First-principles data

formula & system & functional & remark & result \\
\hline
gas-phase dissociative ionization e⁻ + BMe2(CH2Ph) → BMe2 + CH2Ph⁺ + 2 e⁻ & - & CCSD(T)//ωB97X-D3(BJ) & not checked against measurements & thermochemical threshold at 0 K 11.14 eV \\
H elimination from adsorbed SiH$_2$I$_2$ to adsorbed SiHI$_2$ on Si-terminated PtSi(011) (lattice axes b < a < c) carrying 10.1 F/nm² & periodic surface cell of 1.58 square nanometres & rev-vdW-DF2 & the layer has a lower arrangement that the search missed; the surface itself rearranges; counts from the reactant's rearranged layer; the top may be too high, as its layer is in a higher form than the reactant's; may include a further rebuilding of the surface & silicon-hydrogen distance in the activated complex (bond being broken) 1.70 Å; magnitude of the imaginary vibrational wavenumber at the saddle point, slab kept rigid 40 cm⁻¹; total net Bader charge of the adsorbed species in the TS geometry 0.39 e; ZPE difference between transition state and initial state -0.03 eV \\